Computed values

AuAg4 (#87), (110) slab, 13.6 Å film
functional: rMGGAC
remark: doubtful
electronic DOS in a window of about ±0.2 eV centered on the Fermi energy: 0.326 states/eV per atom

La6CN2 (#2), (110) slab, 9.2 Å film
functional: LDA
remark: doubtful: it includes the strain energy of another functional's geometry
surface energy per unit area: 0.89 J m⁻²